{"compound": "TlLi2PO4", "space_group": "I-42m", "method": "PBEsol", "remark": "without LO-TO splitting", "highest-frequency Γ mode without LO–TO splitting [cm-1]": 955}
{"compound": "Hf2PdSb3", "space_group": "P-4m2", "method": "r²SCAN+SOC", "DOS near EF (about ±0.4 eV) [states/eV per atom]": 0.480}
{"compound": "In2AgZr", "space_group": "P4/mmm", "method": "LAK", "DOS near EF (about ±0.2 eV) [states/eV per atom]": 0.337, "⟨vF⟩ [10⁵ m/s]": 6.415}
{"compound": "Cs2PbCl4Br2", "space_group": "I4/mmm", "system": "on the lattice of Cs2GeCl4Br2", "method": "MS-PBEl", "theoretical band gap [eV]": 1.4}